Calculated properties

r2SCAN gives the O-site N dopant in low-density a-InGaZnO₄ (5.53 g/cc) (charge -1, as a nitride ion, with N bonded to Ga at 1.88 Å, Zn at 2.02 Å, In at 2.13 Å, In at 2.40 Å) (remark: a learned potential made the glass) a highest harmonic frequency from a partial Hessian of the defect atoms only of 675 cm⁻¹ and an atoms-in-molecules (AIM) charge on that nitrogen atom of -1.51 e.